DFT results

[r²SCAN+rVV10] bare monoclinic ZrO2(-111), reaction InMe3 → InMe2* + Me* (dissociative adsorption), 1.33 nm² cell (remark: the saddle may be that of another motion; charges from the smooth valence density): Bader net charge of the atoms supplied by the gas, at the transition state = 0.13 e
[r²SCAN+rVV10] clean GaSb(110) surface, etch step HF(g) → F (on 1 Ga) + H (on 1 Sb) (HF splitting its H-F bond, starting over Ga and Sb), cell area 1.58 nm² (remark: charges from the smooth valence density): total Bader charge Q of the gas-derived atoms in the TS structure = -0.54 e, total Bader charge Q of the gas-derived atoms in the adsorbed-product structure = -0.97 e